DFT results

- BH₃ precursor or reactant on an unpassivated monoclinic HfO₂(1̄11) surface, coverage 0.76 per nm², intact: ωB97M-V//r2SCAN+rVV10 (remark: not checked against measurements) energy of adsorption from half an isolated B₂H₆ molecule -1.28 eV
- AlCl₃ on clean Re(0001), coverage 0.95 per nm², intact: rev-vdW-DF2 (remark: the same calculation in r2SCAN+rVV10 missed its lab check) energy of adsorption from half an isolated Al₂Cl₆ molecule -1.66 eV
- adsorbed O atom on NiSi(111) with mixed Ni–Si termination, axes b < a < c, 1.3 O atoms/nm², most stable site: BEEF-vdW on rescaled rev-vdW-DF2 geometries (remark: the same calculation in rev-vdW-DF2 missed its lab check on pure metals) ΔE_O = E(O*) − E(*) − [E(H₂O, gas) − E(H₂, gas)] -1.26 eV
- AlMe3 adsorbed on bare GaN(10-10), coverage 1.01 per nm², intact: r2SCAN+rVV10 (remark: not checked against measurements; partly dissociated, with a bond stretched by over 18%; at best metastable, as a reacted form is lower in r2SCAN+rVV10) adsorption energy with respect to half a free trimethylaluminium dimer -1.89 eV
- AlMe2Cl adsorbed on AlN(10-10), with one OH on each top Al and one H on each top N, coverage 1.08 per nm², intact: RPBE-D3//r2SCAN+rVV10 (remark: not checked against measurements; the surface is metastable, as it has a lower form) binding energy relative to ½ (Me2AlCl)2 in the gas phase (negative = more stable than the free molecule) -0.90 eV
- AlMe3 adsorbed on a free monolayer of MoS2, coverage 0.72 per nm², intact: HSE06-D3//r2SCAN+rVV10 (remark: not checked against measurements) adsorption energy with respect to half a free trimethylaluminium dimer -0.25 eV
- one HF molecule on free-standing graphene with a divacancy whose 4 rim atoms are replaced by O: HSE06-D3(BJ) on r2SCAN+rVV10 geometries (remark: r2SCAN+rVV10 missed its lab check on the few such cases measured) energy of the physisorbed state relative to the separated adsorbate and surface -0.280 eV
- AlMe2Cl adsorbed on GaAs(110), with one OH on each top Ga and one H on each top As, coverage 0.74 per nm², intact: ωB97M-V//r2SCAN+rVV10 (remark: not checked against measurements; the surface is metastable, as it has a lower form; at best metastable, as a reacted form is lower in r2SCAN+rVV10) binding energy relative to ½ (Me2AlCl)2 in the gas phase (negative = more stable than the free molecule) -1.24 eV
- atomic C on the Nb(110) surface, 1.6 C atoms/nm², most stable site: RPBE on rescaled rev-vdW-DF2 geometries (remark: the same calculation in rev-vdW-DF2 missed its lab check on pure metals) E_ads = E(slab + C) − E(slab) − [E(CH₄, gas) − 2 E(H₂, gas)] 0.60 eV
- AlCl₃(ads) on freestanding ML-WS₂, coverage 0.72 per nm², intact: ωB97M-V//r2SCAN+rVV10 (remark: not checked against measurements) energy of adsorption from half an isolated Al₂Cl₆ molecule -0.09 eV
- AlCl₃ adsorbed on 4H-SiC(0001) with monolayer H termination of the top Si atoms, coverage 1.02 per nm², intact: ωB97M-V//r2SCAN+rVV10 (remark: not checked against measurements) energy of adsorption from half an isolated Al₂Cl₆ molecule 0.18 eV
- AlMe3 adsorbed on fluorinated bixbyite Y2O3(111), with 3.1 bridging F per nm², coverage 0.52 per nm², intact: HSE06-D3//r2SCAN+rVV10 (remark: not checked against measurements) adsorption energy with respect to half a free trimethylaluminium dimer -2.18 eV
- AlCl₃ over a complete fcc-hollow H adlayer on Ru(0001), coverage 0.99 per nm², intact: r2SCAN+rVV10 (remark: not checked against measurements) energy of adsorption from half an isolated Al₂Cl₆ molecule -0.03 eV
- atomic P on the Al/Sc-terminated Al3Sc(111) surface, 1.1 P atoms/nm², most stable site: rev-vdW-DF2 (remark: this method missed its lab check on pure metals) P adsorbate formation energy relative to PH₃(g) less 3/2 H₂(g) (negative means exothermic) -1.36 eV
- adsorbate-free InP(110), reaction GaCH3(g) → GaCH3* (adsorption of a growth species), 1.47 nm² cell: RPBE//r2SCAN+rVV10 (remark: not checked against measurements) adsorption energy E(surface + adsorbate) − E(surface) − E(free adsorbate) -1.16 eV
- atomic C on the Al/Ni-terminated NiAl(110) surface, 1.4 C atoms/nm², most stable site: rev-vdW-DF2 (remark: this method missed its lab check on pure metals) E_ads = E(slab + C) − E(slab) − [E(CH₄, gas) − 2 E(H₂, gas)] 2.04 eV
- AlMe3 adsorbed on amorphous InGaZnO4 with 6.9 OH per nm², coverage 0.86 per nm², intact: rev-vdW-DF2//r2SCAN+rVV10 (remark: not checked against measurements; one small patch, and a learned potential made the glass; the surface is metastable, as it has a lower form; at best metastable, as a reacted form is lower in r2SCAN+rVV10) adsorption energy with respect to half a free trimethylaluminium dimer -1.14 eV
- adsorbate-free InN(101̄0), reaction GaCl(g) → GaCl* (adsorption of a growth species), 1.61 nm² cell: RPBE//r2SCAN+rVV10 (remark: not checked against measurements) adsorption energy E(surface + adsorbate) − E(surface) − E(free adsorbate) -1.40 eV
- AlCl₃ on Si(111) whose top Si atoms each carry one F, coverage 0.87 per nm², intact: r2SCAN+rVV10 (remark: not checked against measurements; an idealized termination) energy of adsorption from half an isolated Al₂Cl₆ molecule 0.13 eV
- AlMe2Cl adsorbed on α-cristobalite SiO2(101) with 2.4 OSiMe3 and 2.4 OH per nm², coverage 0.61 per nm², intact: HSE06-D3//r2SCAN+rVV10 (remark: not checked against measurements; distant slab atoms move, so it may depend on the cell's size; one of several forms of this termination) binding energy relative to ½ (Me2AlCl)2 in the gas phase (negative = more stable than the free molecule) -0.52 eV
- AlCl₃ adsorption on fluorinated bixbyite In₂O₃(111), bridging F coverage 3.4 nm⁻², coverage 0.56 per nm², intact: rev-vdW-DF2//r2SCAN+rVV10 (remark: not checked against measurements; a bond of the surface opens) energy of adsorption from half an isolated Al₂Cl₆ molecule -1.77 eV
- one helium atom on defect-free free-standing single-layer hexagonal BN: rev-vdW-DF2 on r2SCAN+rVV10 geometries (remark: r2SCAN+rVV10 missed its lab check on the few such cases measured) energy of the physisorbed state relative to the separated adsorbate and surface -0.021 eV
- AlCl3 adsorbed on chlorinated α-Al2O3(0001), with 5.1 terminal Cl and 5.1 bridging OH per nm², coverage 0.73 per nm², intact: RPBE-D3//r2SCAN+rVV10 (remark: not checked against measurements) energy of adsorption from half an isolated Al₂Cl₆ molecule 0.13 eV
- AlMe2Cl adsorbed on fluorinated monoclinic ZrO2(001), with 7.5 bridging F per nm², coverage 0.93 per nm², intact: ωB97M-V//r2SCAN+rVV10 (remark: not checked against measurements) binding energy relative to ½ (Me2AlCl)2 in the gas phase (negative = more stable than the free molecule) -1.40 eV